First-principles data

Crystal	Symmetry	Theory	Longitudinal wave speed cL in a polycrystal [km/s]	Aggregate shear-wave velocity VS [km/s]	θD^el [K]
Mg4STeSe2	Amm2	PBEsol	4.524	2.144	239.8
AgAlB4	Immm	PBEsol	7.198	3.572	566.7